enol of pentane-2,4-dione adsorbed on the clean (110) face of InAs, associative (non-dissociative) adsorption at 0.64 nm⁻² | r²SCAN+rVV10 | minimum O-In distance between adsorbate O and surface In: 2.31 Å | largest O-H bond length change upon adsorption: -0.024 Å | largest C-O bond length change upon adsorption: 0.019 Å | largest change in d(C–C) from the free to the adsorbed molecule: -0.015 Å